Co4PdNi (Amm2), (110) surface, 5.4 Å film by DFT (PBEsol) -> net magnetic moment μ 1.35 Bohr magnetons per atom